compound  symmetry  system  theory  remark  ²⁹Si isotropic hf coupling (Axx + Ayy + Azz)/3 [MHz]  anisotropic ²⁹Si hyperfine constant b (A∥ = a + 2b) [MHz]
4H-SiC  P63mc  Al on Si's site next to B on C's site, 4H polytype, charge -1, spin 1/2, on the hexagonal site of Si and the quasi-cubic site of C, about Cs symmetry, nucleus: Si with 3 C at 1.89 to 1.91 Å and 1 B at 1.91 Å, 1.91 Å from the atom with the most spin, mean of 2 alike  DD-PBE0 on HSE06 geometries  the isotropic part lacks core polarization  17.4  -2.24
Si  -  Pt_Si–Liᵢ complex, charge 0, spin 1/2, about C1 symmetry, nucleus: Si with 3 Si at 2.35 to 2.38 Å, 1 Pt at 2.36 Å and 1 Li at 2.67 Å, 2.36 Å from the atom with the most spin  DD-PBE0 on HSE06 geometries  the ground state is unsure; the isotropic part lacks core polarization  -84.3  -18.4